orthorhombic ScGa2Al4P7 [Imm2, orthorhombic] was studied in r2SCAN, where its E_f equals -0.71 eV/atom.

Within AM05, monoclinic Sn3SSeTe [C2/m, monoclinic] (C2 order with 57% unlike pairs) (remark: doubtful: it includes the strain energy of another functional's geometry) is found to have an E_f of -0.34 eV/atom.

tetragonal MgMnCu4Zn2 [P4/mmm, tetragonal] was studied in r2SCAN, where its E_f equals -0.09 eV/atom.

Within PBEsol, Pb4CdSe2Te3 [R3m] is found to have an E_f of -0.41 eV/atom.

orthorhombic Y3HfN4 [Cmmm, orthorhombic] was studied in r2SCAN, where its E_f equals -2.04 eV/atom.

trigonal HfW4Se10 [P-3m1, trigonal] was studied in r2SCAN+rVV10, where its E_f equals -0.52 eV/atom.

Within r2SCAN, hexagonal KBaSb [P-62m, hexagonal] is found to have an E_f of -0.96 eV/atom.

Within r2SCAN, rhombohedral KBiSTe [R3m, rhombohedral] is found to have an E_f of -0.81 eV/atom.

Within r2SCAN+rVV10, monoclinic Ti2NbMoSe8 [Cm, monoclinic] (remark: doubtful: it includes the strain energy of another functional's geometry) is found to have an E_f of -0.96 eV/atom.

trigonal Mg3HfRh8 [P3m1, trigonal] was studied in MS-B86bl (remark: doubtful: it includes the strain energy of another functional's geometry), where its E_f equals -0.41 eV/atom.

rhombohedral B6Bi [R-3m, rhombohedral] was studied in PBEsol, where its E_f equals 0.18 eV/atom.

Within RPA@r2SCAN, tetragonal Nb2VMo [P4/mmm, tetragonal] (remark: doubtful: it includes the strain energy of another functional's geometry) is found to have an E_f of -0.04 eV/atom.

hexagonal HfAuGa [P-62m, hexagonal] was studied in MACE-MPA-0 (machine-learned potential), where its E_f equals -0.47 eV/atom.

Within optPBE-vdW, orthorhombic AgAuGa2Se4 [Aem2, orthorhombic] (remark: doubtful: it includes the strain energy of another functional's geometry) is found to have an E_f of -0.32 eV/atom.

Within HSE06, monoclinic Pb6CdSnSe8 [P2/m, monoclinic] is found to have an E_f of -0.58 eV/atom.

orthorhombic lead metagermanate (PbGeO3) [Pmmn, orthorhombic] was studied in LDA (remark: doubtful: it includes the strain energy of another functional's geometry), where its E_f equals -1.47 eV/atom.

monoclinic ZrTaSnSe6 [Cm, monoclinic] was studied in r2SCAN (remark: doubtful: it includes the strain energy of another functional's geometry), where its E_f equals -0.94 eV/atom.

Within OFR2, Ti3Rh5Al4 [Pmm2] (remark: doubtful: it includes the strain energy of another functional's geometry) is found to have an E_f of -0.76 eV/atom.

monoclinic TiSn2PtS8 [Cm, monoclinic] was studied in HSE06 (remark: doubtful: it includes the strain energy of another functional's geometry), where its E_f equals -0.64 eV/atom.

trigonal Ce2AgAuSn2 [P3m1, trigonal] was studied in HSE06 (remark: doubtful: it includes the strain energy of another functional's geometry), where its E_f equals -1.06 eV/atom.

rhombohedral Be2Hg3SSe4 [R3m, rhombohedral] was studied in r2SCAN, where its E_f equals -0.38 eV/atom.

Within HSE06, hexagonal Na3Ca3Sb2Bi [P-62m, hexagonal] is found to have an E_f of -0.85 eV/atom.

In experiments on NbS2 (phase not stated), the formation enthalpy is -356 kJ/mol (298.15 K). 3R-niobium disulfide [R3m, rhombohedral] was studied in optPBE-vdW, where its E_f equals -1.21 eV/atom.

Within PBEsol, tetragonal tin ditelluride (SnTe2) [I4/mcm, tetragonal] is found to have an E_f of -0.12 eV/atom.

Within SevenNet-0 (machine-learned potential), triclinic ordered Ta0.5Nb0.5S2 [P1, triclinic] (remark: doubtful: it includes the strain energy of another functional's geometry) is found to have an E_f of -1.03 eV/atom.

Mo3Pt2NiSi3 [P3m1] was studied in PBEsol, where its E_f equals 0.03 eV/atom.

Within PET-OMat-S (machine-learned potential), MgCdZn2Te4 [P3m1] is found to have an E_f of -0.56 eV/atom.

Within r2SCAN, orthorhombic BeZnSi2P4 [Aem2, orthorhombic] is found to have an E_f of -0.38 eV/atom.

Within r2SCAN-L, tetragonal Pd3Ni3GeSi5 [P4mm, tetragonal] is found to have an E_f of -0.28 eV/atom.

trigonal RhAgNiAl5 [P3m1, trigonal] was studied in PBEsol, where its E_f equals -0.42 eV/atom.

trigonal Pb3SnCd2Te6 [P-3m1, trigonal] (P-3m1 order with 0% unlike pairs) was studied in PBEsol, where its E_f equals -0.32 eV/atom.

Within rev-vdW-DF2, Ti2Se5S [Pm] is found to have an E_f of -0.91 eV/atom.